1. P63mc ZnO containing 1.2×10²¹ cm⁻³ of F_O substitutional defects (2.78% of O sites), periodic array of neutral dopants, at the undoped r2SCAN lattice, no spin-orbit coupling: r2SCAN (remark: not checked against measurements) Fermi level relative to the conduction band minimum in the rigid-band model of the undoped host with the same number of electrons 1.216 eV, Fermi-level density of states N(E_F) for the same number of electrons in rigid host bands 2e+21 per eV per cm³